Simulation summary

Task: estimate the PBEsol+DMFT result for CrFe2Rh (space group I4/mmm).
Answer: theoretical electronic band gap 0.00 eV